First-principles data

Calculations on tetrakis(dimethylamido)molybdenum adsorbed on NH2/NH-terminated amorphous Si3N4 (4.3 NH2/nm², 4.3 NH/nm²) (1.16 nm² cell) with transition-state theory on optB88-vdW//r2SCAN+rVV10 (remark: not checked against measurements; one patch of a glass that a learned potential made; the reference surface relaxed to a lower form; the slab has a lower form) yield an Arrhenius parameter E_a of molecular desorption at 250 °C of 0.93 eV, a log10 of the rate coefficient for molecular desorption in s⁻¹ at 150 °C of 7.5, a log10 of the rate coefficient for molecular desorption in s⁻¹ at 250 °C of 9.7, a log10 of the rate coefficient for molecular desorption in s⁻¹ at 350 °C of 11.1 and a log10 of the rate coefficient for molecular desorption in s⁻¹ at 450 °C of 12.1.

With transition-state theory on r2SCAN+rVV10, we obtain for (dimethylamino)trimethylsilane adsorbed on clean Ru(0001) (1.01 nm² cell) an Arrhenius parameter E_a of molecular desorption at 250 °C of 1.42 eV, a log10 of the prefactor of molecular desorption in s⁻¹ at 250 °C of 18.7, a log10 of the rate coefficient for molecular desorption in s⁻¹ at 150 °C of 1.7, a log10 of the rate coefficient for molecular desorption in s⁻¹ at 250 °C of 5.0, a log10 of the rate coefficient for molecular desorption in s⁻¹ at 350 °C of 7.2 and a log10 of the rate coefficient for molecular desorption in s⁻¹ at 450 °C of 8.7.

Calculations on H2O adsorbed on a full inhibitor layer of 2,2,6,6-tetramethyl-3,5-heptanedione (enol) (bound by Hthd + OH* → C11H19O2* + H2O; 1.4 per nm²) on a-SiO2 with an OH site density of 4.1 sites/nm² (1.45 nm² cell) with transition-state theory on HSE06-D3(BJ)//r2SCAN+rVV10 (remark: r2SCAN+rVV10 missed its lab check on layers' densities and losses; one patch of a glass that a learned potential made; the reference surface relaxed to a lower form; the slab has a lower form) yield an Arrhenius parameter E_a of molecular desorption at 250 °C of 0.25 eV, a log10 of the rate coefficient for molecular desorption in s⁻¹ at 150 °C of 12.4 and a log10 of the rate coefficient for molecular desorption in s⁻¹ at 250 °C of 12.9.

With transition-state theory on rev-vdW-DF2//r2SCAN+rVV10, we obtain for butanoic acid adsorbed on a-Al2O3 with an OH site density of 7.2 sites/nm² (1.11 nm² cell) (remark: not checked against measurements; one patch of a glass that a learned potential made; the slab has a lower form) an Arrhenius parameter E_a of molecular desorption at 250 °C of 1.34 eV, a log10 of the rate coefficient for molecular desorption in s⁻¹ at 150 °C of 2.8, a log10 of the rate coefficient for molecular desorption in s⁻¹ at 250 °C of 5.9, a log10 of the rate coefficient for molecular desorption in s⁻¹ at 350 °C of 7.9 and a log10 of the rate coefficient for molecular desorption in s⁻¹ at 450 °C of 9.4.